[TaO(OH)3(H2O)2] (solvent: water), distorted octahedral, singlet
functional: ωB97M-V/SMD//B3LYP-D4 with no outer waters
q_IAO(Ta): 1.89 e
mean IAO partial charge on the OH ligands: -0.46 e
mean IAO partial charge on the H₂O ligands: 0.16 e
IAO charge on the oxo ligand: -0.81 e
most positive H atomic charge (IAO): 0.441 e